| formula | space group | functional | energy separation to the next conduction band at the CBM [eV] | minimum splitting between the top two valence bands near the VBM [eV] | minimum eigenvalue of the hole effective-mass tensor [mₑ] | hole effective mass in the heaviest direction [mₑ] | splitting between the spin-up and spin-down valence band maxima [eV] | energy separation between the highest and second-highest valence bands at the VBM k-point [eV] |
|---|---|---|---|---|---|---|---|---|
| Mg2GeS4 | Fd-3m | r²SCAN+rVV10 | 0.32 | 0.00 | 0.98 | 0.98 | 0.00 | 0.00 |